DFT results

[ωB97M-V//r²SCAN+rVV10] amorphous Si3N4 with 4.3 NH2 and 4.3 NH per nm², carrying the product of N-H* + MoO2(acac)2 → N-MoO2(acac)* + Hacac, H2 adsorbed, 2.33 nm² cell (remark: not checked against measurements; one patch of a glass that a learned potential made; the precursor's own reaction is doubtful; the reference surface relaxed to a lower form; the slab has a lower form): adsorption energy for molecular (undissociated) adsorption, negative if favourable = -0.07 eV
[rev-vdW-DF2//r²SCAN+rVV10] amorphous HfO2 surface with an OH density of 6.7 nm⁻² and chemisorbed O-Co(C5H5)* formed when cobaltocene reacts at O-H* and releases CpH, H2 adsorbed, supercell area of 1.19 nm² (remark: not checked against measurements; one patch of a glass that a learned potential made; the precursor's own reaction is doubtful; the reference surface relaxed to a lower form): adsorption energy for molecular (undissociated) adsorption, negative if favourable = -0.07 eV
[optB88-vdW//r²SCAN+rVV10] Si0.5Ge0.5(100) with OH on each dimer's Si and H on its Ge, on alternate sides of the row, MoCl5 adsorbed on a full inhibitor layer of (dimethylamino)trimethylsilane (bound by SiMe3(NMe2) + H* → SiC3H9* + C2H7N; 3.3 per nm²), supercell area of 1.22 nm² (remark: not checked against measurements; one random arrangement of the alloy): adsorption energy for molecular (undissociated) adsorption, negative if favourable = -0.90 eV
[optB88-vdW//r²SCAN+rVV10] bare Ru(0001) surface, bis(cyclopentadienyl)dimethylhafnium adsorbed on a full inhibitor layer of acetylacetone (enol) (bound by Hacac → C5H7O2* + ½ H2; 2.5 per nm²), less one molecule per cell,, supercell area of 1.57 nm² (remark: not checked against measurements): adsorption energy for molecular (undissociated) adsorption, negative if favourable = -1.12 eV